{"formula": "tetragonal Zr-Ru-Ga compound ZrRuGa5", "sg": "P4/mmm, No. 123", "xc": "r²SCAN", "minimum ruthenium–gallium bond distance d_min [Å]": 2.49, "nearest-neighbour Ga–Ga distance [Å]": 2.71, "minimum zirconium–gallium bond distance d_min [Å]": 2.91}
{"formula": "Ta2WRh", "sg": "P4/mmm", "xc": "r²SCAN", "minimum tantalum–tungsten bond distance d_min [Å]": 2.76, "minimum tantalum–rhodium bond distance d_min [Å]": 2.78}
{"formula": "tetragonal Co-Rh compound Co4Rh", "sg": "I4/m, No. 87", "xc": "r²SCAN", "nearest-neighbour Co–Co distance [Å]": 2.49, "minimum cobalt–rhodium bond distance d_min [Å]": 2.55}
{"formula": "monoclinic strontium tellurate", "sg": "C2/c, No. 15", "xc": "r²SCAN", "minimum tellurium–oxygen bond distance d_min [Å]": 1.84, "minimum strontium–oxygen bond distance d_min [Å]": 2.42}
{"formula": "CaY", "sg": "R-3m", "xc": "r²SCAN", "nearest-neighbour Y–Y distance [Å]": 3.55, "nearest-neighbour Ca–Ca distance [Å]": 3.74}
{"formula": "EuLuCuTe3", "sg": "Cmcm", "xc": "r²SCAN+rVV10", "minimum copper–tellurium bond distance d_min [Å]": 2.62, "minimum lutetium–tellurium bond distance d_min [Å]": 3.00, "minimum europium–tellurium bond distance d_min [Å]": 3.28}
{"formula": "CaSn2F6", "sg": "C2/c", "xc": "r²SCAN", "minimum tin–fluorine bond distance d_min [Å]": 2.07, "minimum calcium–fluorine bond distance d_min [Å]": 2.31}
{"formula": "monoclinic C14H14Cl2N4O4", "sg": "P21/c, No. 14", "xc": "r²SCAN+rVV10", "minimum hydrogen–nitrogen bond distance d_min [Å]": 1.01, "minimum carbon–hydrogen bond distance d_min [Å]": 1.08, "minimum hydrogen–oxygen bond distance d_min [Å]": 1.08, "minimum carbon–oxygen bond distance d_min [Å]": 1.23, "nearest-neighbour C–C distance [Å]": 1.33, "minimum carbon–nitrogen bond distance d_min [Å]": 1.34}
{"formula": "orthorhombic Cs2GeSiTe4", "sg": "Fddd, No. 70", "xc": "r²SCAN+rVV10", "minimum silicon–tellurium bond distance d_min [Å]": 2.53, "minimum germanium–tellurium bond distance d_min [Å]": 2.83, "minimum cesium–tellurium bond distance d_min [Å]": 3.87}
{"formula": "hexagonal Mn5FeGe3 (manganese iron germanide)", "sg": "P63/mcm, No. 193", "xc": "r²SCAN", "minimum manganese–germanium bond distance d_min [Å]": 2.46, "minimum manganese–iron bond distance d_min [Å]": 2.58, "nearest-neighbour Mn–Mn distance [Å]": 2.64}
{"formula": "Ca2Zn15Ga2", "sg": "R-3m", "xc": "r²SCAN", "nearest-neighbour Ga–Ga distance [Å]": 2.55, "nearest-neighbour Zn–Zn distance [Å]": 2.55, "minimum calcium–gallium bond distance d_min [Å]": 3.09}
{"formula": "Ca2RuAl3", "sg": "P63/mmc", "xc": "r²SCAN", "nearest-neighbour Al–Al distance [Å]": 2.65, "minimum ruthenium–aluminum bond distance d_min [Å]": 2.67, "minimum calcium–aluminum bond distance d_min [Å]": 3.15}
{"formula": "tetragonal Y-Sc-Ag compound Y3ScAg4", "sg": "P4/mmm, No. 123", "xc": "r²SCAN", "minimum scandium–silver bond distance d_min [Å]": 2.97, "minimum yttrium–silver bond distance d_min [Å]": 3.12}
{"formula": "monoclinic ClH2O6RbSe2Zn", "sg": "P2/c, No. 13", "xc": "r²SCAN", "minimum hydrogen–oxygen bond distance d_min [Å]": 1.00, "minimum selenium–oxygen bond distance d_min [Å]": 1.68, "minimum zinc–oxygen bond distance d_min [Å]": 2.02, "minimum zinc–chlorine bond distance d_min [Å]": 2.30, "minimum rubidium–oxygen bond distance d_min [Å]": 2.97}
{"formula": "monoclinic nickel(II) tungstate", "sg": "P21/c, No. 14", "xc": "r²SCAN+U", "minimum tungsten–oxygen bond distance d_min [Å]": 1.85, "minimum nickel–oxygen bond distance d_min [Å]": 2.03}
{"formula": "tetragonal Pa2CoC2 (protactinium cobalt carbide)", "sg": "I4/mmm, No. 139", "xc": "r²SCAN", "minimum cobalt–carbon bond distance d_min [Å]": 2.00, "minimum protactinium–carbon bond distance d_min [Å]": 2.33}
{"formula": "CsGaBr4", "sg": "Pnma", "xc": "r²SCAN+rVV10", "minimum gallium–bromine bond distance d_min [Å]": 2.32, "minimum cesium–bromine bond distance d_min [Å]": 3.66}
{"formula": "cubic Zr-Rh-Pd-Al compound ZrRhPdAl", "sg": "F-43m, No. 216", "xc": "r²SCAN", "minimum rhodium–aluminum bond distance d_min [Å]": 2.76, "minimum zirconium–palladium bond distance d_min [Å]": 2.76, "minimum zirconium–rhodium bond distance d_min [Å]": 2.76}
{"formula": "LaCoIn5", "sg": "P4/mmm", "xc": "r²SCAN", "minimum cobalt–indium bond distance d_min [Å]": 2.73, "minimum lanthanum–indium bond distance d_min [Å]": 3.28}
{"formula": "CaCu2Si", "sg": "P63/mmc", "xc": "r²SCAN", "minimum copper–silicon bond distance d_min [Å]": 2.39, "minimum calcium–copper bond distance d_min [Å]": 2.91}
{"formula": "monoclinic C17H17ClN2O2", "sg": "Pc, No. 7", "xc": "r²SCAN+rVV10", "minimum carbon–chlorine bond distance d_min [Å]": 1.74}
{"formula": "rhombohedral Sr-Ir-Ga compound Sr2IrGa", "sg": "R3m, No. 160", "xc": "r²SCAN+rVV10", "minimum iridium–gallium bond distance d_min [Å]": 2.48, "minimum strontium–gallium bond distance d_min [Å]": 3.23, "minimum strontium–iridium bond distance d_min [Å]": 3.23}
{"formula": "orthorhombic Fe-Hf-In compound Fe2HfIn", "sg": "Pmma, No. 51", "xc": "r²SCAN", "nearest-neighbour Fe–Fe distance [Å]": 2.42, "minimum iron–hafnium bond distance d_min [Å]": 2.58, "minimum iron–indium bond distance d_min [Å]": 2.70}
{"formula": "trigonal La-Sc compound LaSc2", "sg": "P-3m1, No. 164", "xc": "r²SCAN", "nearest-neighbour Sc–Sc distance [Å]": 3.24, "nearest-neighbour La–La distance [Å]": 3.42}